According to HSEsol, Rb8Na16Sb7PSe32 (I-42m) has a net magnetic moment of 0.00 μB per atom.

At the r2SCAN meta-GGA level, Zr3Ti (Pm-3m) shows a net magnetic moment of 0.00 μB per atom.

According to r2SCAN meta-GGA, Y4SiN3 (P6_3/mmc, no. 194) has a bulk modulus of 135 GPa.

According to r²SCAN+rVV10, the (100) face of Tl2HgSnSe4 (I-42m, no. 121) has a surface energy of 0.32 J/m².

At the r2SCAN meta-GGA level, Co3FeS8 (R-3, no. 148) shows a formation energy of -0.46 eV per atom.

At the r2SCAN meta-GGA level, Sr15CaNb8O24N8 (Cm, no. 8) shows a calculated band gap of 0.95 eV.

According to HSE06 hybrid DFT, In4AsP3 (Amm2, no. 38) has a calculated band gap of 1.11 eV.

At the r2SCAN meta-GGA level, the (101) face of ScGeO (P4/nmm, no. 129) shows a work function of 4.30 eV.

At the r2SCAN meta-GGA level, Nb2Be17 (R-3m, no. 166) shows a lowest plasma frequency of any direction of 4.33 eV, a highest plasma frequency of any direction of 4.64 eV, a plasma frequency along a of 4.33 eV, a plasma frequency along b of 4.33 eV, a plasma frequency along c of 4.64 eV and a root-mean-square Fermi velocity of 5.87 10⁵ m/s.

At the r²SCAN+rVV10 level, the (032) face of wurtz-kesterite Li2ZnSnSe4 (remark: perhaps lowered by a distortion) shows a surface energy of 0.45 J/m².

At the r²SCAN+rVV10 level, NaZnSb (P6_3/mmc, no. 194) shows a formation energy of -0.39 eV per atom.

According to r2SCAN meta-GGA, the (031) surface of Ni3B (Pnma) (no spin) has a surface energy of 2.50 J/m².

According to r2SCAN meta-GGA, LaNiZn (P-62m, no. 189) (spin-paired calculation) has a formation energy of -0.35 eV per atom.

At the r2SCAN meta-GGA level, Cu2HgSnSeS3 (Cm) shows a density of 5.83 g/cm³, an energy above competing phases of 26 meV/atom, a cohesive energy of 3.23 eV/atom and a states at Fermi level of 0.00 per eV per atom.

At the HSE06 hybrid DFT level, Cd2TeSe (P-4m2) shows a formation energy of -0.66 eV per atom.

At the HSE06+D3 level, MgInBr3 (Pnma, no. 62) shows a calculated least direct gap of 2.81 eV, a calculated band gap with spin-orbit coupling of 2.30 eV, a density of 4.61 g/cm³ and an energy above competing phases of 0 meV/atom.